a free-standing (001) film of 6 cation layers cut from non-polar orthorhombic (Pbcn) HfO2, indexed on a 4.9 × 5.7 × 5.2 Å cell, bare by one-shot HSE06 on r2SCAN+rVV10 orbitals and geometries (remark: not checked against measurements; the k-mesh can miss a band edge) → energy from the valence band maximum to the vacuum level (average of both surfaces) 7.61 eV, mean electron affinity of the two faces 2.38 eV, calculated Eg (counting any surface states) 5.23 eV
substrate-free ZrO₂ film with a thickness of 8 cation layers, cut parallel to the (110) plane of the polar Pca21 crystal, bare 1×2 slab, polar axis along c by one-shot HSE06 on r2SCAN+rVV10 orbitals and geometries (remark: not checked against measurements; the k-mesh can miss a band edge) → energy from the valence band maximum to the vacuum level (average of both surfaces) 6.58 eV, mean electron affinity of the two faces 1.40 eV, calculated Eg (counting any surface states) 5.18 eV